First-principles data

Compound	Space group	System	Method	Remark	Result	observed
SrCaCd2	Fm-3m	-	optPBE-vdW	-	volume 30.9 Å³ per atom	-
CdSiF6	R-3	-2% biaxial strain in the (10-10) plane	HSE	-	lowest optical phonon at the zone centre (negative if imaginary) 95.78 cm⁻¹	-
Hf2ZrPb3	Cmmm	-	rev-vdW-DF2	-	density of states within about 0.2 eV of the Fermi level 0.457 states/eV per atom	-
GaTi2O	R3m	-	vdW-DF3-opt1	-	volume 12.6 Å³ per atom	-
Sb2Se2Te	R3m	-	r2SCAN+D3(BJ)	without LO-TO splitting	highest zone-center phonon 196 cm⁻¹	-
ordered Cu2SiS2Te0.5Se0.5	Cm	-	PBEsol+D3	-	electron effective mass 0.29 electron masses	-
quartz (SiO2)	P3_221	sheared by +2.25% between the [1-100] and [0001] axes	LDA	-	computed band gap 5.75 eV	unstrained SiO2 (quartz, P3121): band gap 9.0 eV (approximate)
ScRb3Br6	R-3	-	r²SCAN	-	formation energy -2.12 eV per atom	-